Calculated properties

Formula  Case  Theory  Remark  Result
neutral P atom interacting with a neutral Zn atom in vacuum  lowest-energy electronic solution found, vs. two non-interacting atoms  scalar-relativistic LDA  not checked against measurements  interaction energy (1.1 Å apart) 39.53 eV; interaction energy (1.2 Å apart) 25.57 eV; interaction energy (1.3 Å apart) 16.32 eV; interaction energy (1.4 Å apart) 10.08 eV; interaction energy (1.5 Å apart) 5.894 eV; interaction energy (1.6 Å apart) 3.128 eV
rutile TiO2 with 1 Ti replaced by Si in a supercell of 16 formula units  stress-free, space group Fmm2, the ideal rutile cell's axes a ≤ b  DFT (PBEsol)  not checked against measurements  lattice constant a 4.569 Å; lattice constant b 4.569 Å; lattice constant c 2.927 Å; volume per formula unit 30.56 Å³; largest deviation of a cell angle from 90° 0.1 degrees
the reaction Ti(CH3CH(CH2)CH3)Cl3* + H* → TiCl3* + CH3CH(CH3)CH3* on Al-terminated Al3Ti(110)  -  optB88-vdW//rev-vdW-DF2  the same calculation in rev-vdW-DF2 missed its lab check  activation barrier from the separately adsorbed reactants 0.79 eV
Ge-doped polar orthorhombic (Pca2_1) ZrO2 with Ge on 3.12% of the cation sites and uncompensated vacancies on 1.56% of the O sites  stress-free, Zr31GeO63 SQS supercell, one configuration  r2SCAN+rVV10  -  volume per cation site 33.98 Å³; mean polar displacement of the anions from their fluorite sites 0.266 Å
the reaction Mo(PF3)6(g) + 12 NH3(g) → Mo(s) + 6 N2(g) + 6 PH3(g) + 18 HF(g)  -  r2SCAN+rVV10//rev-vdW-DF2  this method missed its lab check, putting depositions too far uphill  electronic reaction energy 24.68 eV; reaction free energy with each gas at 1 bar (200 °C) 10.09 eV; reaction free energy with each gas at 1 bar (300 °C) 7.58 eV; reaction free energy with each gas at 1 bar (400 °C) 5.06 eV
O1 Zn1  (N_O–V_O) defect complex, ground-state configuration in each charge state  HSE06 hybrid DFT  its two charges lie on unlike sites or axes; not checked against measurements  transition level above valence band (+1/-1) 2.19 eV; pressure coefficient of the transition level's height above the valence band (+1/-1) -59 meV/GPa; pressure coefficient of the transition level's depth below the conduction band (+1/-1) 75 meV/GPa
gas-phase reaction TiI4 + N2H4 → Ti(NH2NH)I3 + HI  -  ωB97M-V//ωB97X-D3(BJ)  this method missed its lab check on activation energies  transition-state enthalpy at 298 K (relative to the separated reactants, singlet path, step 1 of 2) -24.7 kJ/mol
F-loss channel forming ReO3⁻ in DEA to gaseous ReO3F  -  PBE0-D3(BJ)//ωB97X-D3(BJ)  not checked against measurements  thermochemical threshold energy at 0 K 1.99 eV